DFT results

CdAsS2Br (C2/m)
functional: r²SCAN
remark: without LO-TO splitting
highest Γ-point phonon frequency: 369 cm^-1